Calculated properties

We ran HSE06 hybrid DFT on tetragonal Sr2IO6 in P4/mnc and found that its computed Eg^dir is 0.70 eV.
When tetragonal AlGa5Zn in P4/mmm is calculated with r2SCAN meta-GGA, the reflectance at 450 nm is 89 %, the reflectance at 550 nm is 89 %, the reflectance at 633 nm is 88 % and the reflectance at 650 nm is 88 %.
We ran r²SCAN+rVV10 on monoclinic ordered Zr0.5Ti0.5S3 in Pm and found that its in-plane effective electron mass m*e,∥ is 0.71 m_e, its me* (DOS) is 1.5 m_e, its 300 K effective density of conduction-band states NC is 4.4e+19 per cm³, its gap to the next-higher conduction band is 0.46 eV, its hole effective mass mp* is 0.86 m_e and its hole mass mh along the layers is 0.58 m_e.
When ZrTaGa2 in Pnma is calculated with r2SCAN meta-GGA, the plasma frequency is 3.31 eV, the vF,rms is 4.34 ×10⁵ m/s, the ρ·λ is 20.7 ×10⁻¹⁶ Ω m², the plasma frequency along the direction where it is lowest is 2.78 eV, the Drude plasma energy (maximum over directions) is 4.16 eV and the ρλ product along the best axis is 13.1 ×10⁻¹⁶ Ω m².
When LaSe2 in I4/mmm is calculated with r²SCAN+rVV10, the number of electrons in occupied 5d states per La atom is 1.8, the number of electrons in occupied 4f states per La atom is 0.2, the band center ε_4f − EF of occupied La states is -2.19 eV, the number of electrons in occupied 4p states per Se atom is 4.4 and the band center ε_4p − EF of occupied Se states is -2.99 eV.
We ran r2SCAN meta-GGA on Co2Pd in I4/mmm and found that its C11 is 363 GPa, its C12 is 90.3 GPa, its C13 is 147 GPa, its C33 is 226 GPa, its C44 is 120 GPa and its C66 is 53.7 GPa.
We ran r²SCAN+rVV10 on C10H15NO2S in P21 and found that its hole effective mass at 6° from the normal to the ab plane is 3.0 m_e, its effective hole mass along a direction 6° from the a axis is 16 m_e and its hole effective mass along b is 23 m_e.
When monoclinic Hf2Sc2N3 in C2/m is calculated with r2SCAN meta-GGA, the computed band-gap energy is 0.00 eV.
When triclinic C10H9ClN2O in P-1 is calculated with r²SCAN+rVV10, the me* (DOS) is 3.6 m_e, the 300 K effective density of conduction-band states NC is 1.7e+20 per cm³, the gap to the next-higher conduction band is 0.12 eV, the hole effective mass mp* is 12 m_e, the effective hole mass for density of states calculations is 7.4 m_e and the NV (300 K) is 5.1e+20 per cm³.
When trigonal SnIr3Mg2 in P-3m1 is calculated with r2SCAN meta-GGA (remark: metallic, and in good metals electrons carry most of the heat), the bulk/shear modulus ratio is 1.84, the longitudinal sound velocity is 4.88 km s⁻¹, the shear wave velocity is 2.74 km s⁻¹, the average elastic wave velocity vm is 3.05 km s⁻¹, the characteristic Debye temperature Θ is 365 K and the amorphous limit of the lattice thermal conductivity is 0.93 W/m-K.
When Ca2(PO4)Br in Pbcm is calculated with r2SCAN meta-GGA, the splitting of the top two valence bands is 0.00 eV.
When monoclinic Pd3LaSb2 in C2/m is calculated with r2SCAN meta-GGA, the mean Bader atomic volume of lanthanum is 22.6 Å3, the mean Bader atomic volume of palladium is 19.8 Å3 and the mean Bader atomic volume of antimony is 22.9 Å3.
We ran r²SCAN+rVV10 on monoclinic AgCuRb4P2 in C2/m and found that its number of electrons in occupied 3p states per P atom is 4.6 and its centre of gravity of the occupied P 3p states with respect to the top of the valence band is -1.41 eV.
When the Mössbauer signal from 99Ru nuclei in tetragonal Al4RuNi3 in P4/mmm is calculated with r2SCAN meta-GGA, the chemical isomer shift of Ru relative to ruthenium metal is -0.38 mm/s, the Ru quadrupole interaction eQV_zz is 0.45 mm/s, the Ru-site Vzz is 5.76 ×10²¹ V/m² and the quadrupole asymmetry parameter for ruthenium is 0.00.
When Zr3Fe8Ga in P3m1 is calculated with r2SCAN meta-GGA, the mean Bader atomic volume of zirconium is 14.1 Å3, the mean Bader atomic volume of iron is 14.2 Å3 and the mean Bader atomic volume of gallium is 16.4 Å3.
We ran r2SCAN meta-GGA on NbNiAuAl in P4mm and found that its density of states at the Fermi level with spin-orbit coupling is 0.77 per eV per atom.
When monoclinic CrNa2F5 in C2/c is calculated with r²SCAN+U, the dNN(Cr–F) is 1.89 Å and the dNN(Na–F) is 2.20 Å.
We ran HSE06 hybrid DFT on triclinic VTe4O12 in P1 and found that its computed band-gap energy is 2.58 eV.
When monoclinic CH3ON5 in Cc is calculated with r²SCAN+rVV10, the splitting of the top two valence bands is 0.00 eV.
When tetragonal Sn4ZnPd3Ca2 in P-4m2 is calculated with r2SCAN meta-GGA, the mean Bader atomic volume of calcium is 15.3 Å3, the mean Bader atomic volume of palladium is 24.7 Å3, the mean Bader atomic volume of zinc is 18.0 Å3 and the mean Bader atomic volume of tin is 25.1 Å3.
When Mg4Cu2In5 in P2/m is calculated with r2SCAN meta-GGA, the mean Bader atomic volume of magnesium is 6.8 Å3, the mean Bader atomic volume of copper is 23.5 Å3 and the mean Bader atomic volume of indium is 30.5 Å3.
We ran r2SCAN meta-GGA on monoclinic PtPd2Rh2Fe4 in C2/m and found that its formation energy from the elements is -0.14 eV atom⁻¹.
We ran r²SCAN+U shifted to the HSE06 gap on triclinic TiMn3MgO8 in P1 and found that its index of refraction at 589 nm almost perpendicular to the ab-plane is 2.13, its principal refractive index at 589 nm (8° from b) is 2.30 and its n(589 nm) at 12° from the a axis is 2.34.
We ran r2SCAN meta-GGA on Cu2Sn in Fd-3m and found that its formation energy from the elements is 0.11 eV atom⁻¹.